{"formula": "trigonal Co3Rh2Ru", "sg": "P3m1, trigonal", "case": "substitutional Ni impurity at the Co site (next to 9 Co and 3 Ru), Ni doping level: 16.7%", "xc": "r²SCAN", "D(E) averaged from about 0.4 eV below to about 0.4 eV above EF [states/eV per atom]": 1.084, "spin polarization near the Fermi level [%]": -23.75, "total spin moment ms of the cell [μ_B]": 10.88, "maximum spin magnetic moment on a single atom [μ_B]": 2.016}
{"formula": "hexagonal S4VW", "sg": "P-6m2, hexagonal", "case": "neutral Cu interstitial defect, supercell of 24 atoms", "xc": "PBE+D3(BJ)", "remark": "doubtful", "D(E) averaged from about 0.4 eV below to about 0.4 eV above EF [states/eV per atom]": 0.307}
{"formula": "rhombohedral CGeSi2", "sg": "R3m, rhombohedral", "case": "neutral Ge-on-C antisite, biaxial ε∥ = +0.5%, (0001) plane in the ordered lattice's basis, cell size 28 atoms", "xc": "GFN1-xTB (tight binding)", "D(E) averaged from about 0.4 eV below to about 0.4 eV above EF [states/eV per atom]": 0.203}
{"formula": "monoclinic Al4Be5Fe2", "sg": "C2/m, monoclinic", "case": "substitutional Zn impurity at the Be site (site 3 of 3), sublattice concentration 1/15", "xc": "LDA", "D(E) averaged from about 0.4 eV below to about 0.4 eV above EF [states/eV per atom]": 0.374}
{"formula": "orthorhombic NiGe", "sg": "Pnma", "case": "(010) surface, 3.5 Å film", "xc": "PBE+rVV10L", "D(E) averaged from about 0.4 eV below to about 0.4 eV above EF [states/eV per atom]": 0.650}
{"formula": "hexagonal CaCuP", "sg": "P6_3/mmc, hexagonal", "case": "substitutional Au impurity at the Cu site, sublattice concentration 1/8", "xc": "vdW-DF2", "remark": "doubtful: the average over energy may be far from the value at the Fermi level itself, and can even change the other way", "D(E) averaged from about 0.4 eV below to about 0.4 eV above EF [states/eV per atom]": 0.180}
{"formula": "L12 NiPt3", "case": "neutral Ni-site vacancy, supercell of 32 atoms", "xc": "r²SCAN", "D(E) averaged from about 0.4 eV below to about 0.4 eV above EF [states/eV per atom]": 1.129, "spin polarization near the Fermi level [%]": -6.13, "maximum spin magnetic moment on a single atom [μ_B]": 1.152}
{"formula": "rhombohedral AlBSb2", "sg": "R3m, rhombohedral", "case": "neutral B-on-Al antisite, supercell of 28 atoms", "xc": "GGA-PBE", "D(E) averaged from about 0.4 eV below to about 0.4 eV above EF [states/eV per atom]": 0.053}
{"formula": "orthorhombic ordered NbAs0.25P0.75", "sg": "Pmm2, orthorhombic", "case": "neutral Nb-site vacancy (site 1 of 4), supercell of 32 atoms", "xc": "GGA-PBEsol", "D(E) averaged from about 0.4 eV below to about 0.4 eV above EF [states/eV per atom]": 0.464}
{"formula": "trigonal Ga2InPSb2", "sg": "P3m1, trigonal", "case": "neutral P-site vacancy, supercell of 24 atoms", "xc": "GGA-PBE", "D(E) averaged from about 0.4 eV below to about 0.4 eV above EF [states/eV per atom]": 0.207}
{"formula": "hexagonal MoN3W2", "sg": "P-6m2, hexagonal", "case": "neutral N-site vacancy (next to 6 W), supercell of 24 atoms", "xc": "r2SCAN+rVV10", "D(E) averaged from about 0.4 eV below to about 0.4 eV above EF [states/eV per atom]": 0.481}
{"formula": "hexagonal S2Se2TaW", "sg": "P-6m2, hexagonal", "case": "neutral Se-site vacancy, supercell of 24 atoms", "xc": "GGA-PBE", "remark": "doubtful", "D(E) averaged from about 0.4 eV below to about 0.4 eV above EF [states/eV per atom]": 0.408}
{"formula": "monoclinic C5Ta3Ti2", "sg": "C2/m, monoclinic", "case": "neutral Ta-site vacancy (site 1 of 2), supercell of 30 atoms", "xc": "LAK", "D(E) averaged from about 0.4 eV below to about 0.4 eV above EF [states/eV per atom]": 0.204}
{"formula": "orthorhombic Ag3Al6Nb4Si3", "sg": "Pmm2, orthorhombic", "xc": "GGA-PBE", "D(E) averaged from about 0.4 eV below to about 0.4 eV above EF [states/eV per atom]": 0.420}
{"formula": "hafnium indium carbide MAX phase", "xc": "GGA-PBEsol", "D(E) averaged from about 0.4 eV below to about 0.4 eV above EF [states/eV per atom]": 0.278}
{"formula": "HfZrNbN3", "sg": "I4mm", "xc": "r2SCAN+rVV10", "remark": "doubtful", "D(E) averaged from about 0.4 eV below to about 0.4 eV above EF [states/eV per atom]": 0.299}